At the r²SCAN level, SrCrNiAs2 [I-4m2] shows a per-atom electron population of the occupied Cr(3d) states of 5.1, an occupied Cr 3d band center relative to the Fermi level of -2.41 eV, a per-atom electron population of the occupied Ni(3d) states of 8.9, an occupied Ni 3d band center relative to the Fermi level of -2.24 eV, a per-atom electron population of the occupied As(4s) states of 1.7 and an occupied As 4s band center relative to the Fermi level of -11.55 eV.